[DFT-PBE] Se5TaV in I4mm, at 1 GPa: density of states within about 0.2 eV of the Fermi energy = 0.630 states/eV per atom, degree of spin polarisation around E_F = 15.94 %
[DFT-PBE] Al2IrLi in Fm-3m: density of states within about 0.2 eV of the Fermi energy = 0.390 states/eV per atom, mean magnitude of the group velocity on the Fermi surface = 7.774 10⁵ m/s